ZnPdY6 in I4/mmm, tetragonal by r2SCAN => bulk modulus 51 GPa
SnPu3H in Pm-3m, cubic by r2SCAN => site moments (Pu) 4.80 μB, site moments (Sn) -0.27 μB, site moments (H) 0.14 μB
Au15Pt in P-6m2, hexagonal by r2SCAN => nearest neighbours (Au–Au) 2.86 Å, nearest neighbours (Pt–Au) 2.88 Å
ZnNi4U in F-43m, cubic by r2SCAN => mean Bader basin volume (U) 18.3 Å³, mean Bader basin volume (Ni) 12.1 Å³, mean Bader basin volume (Zn) 13.0 Å³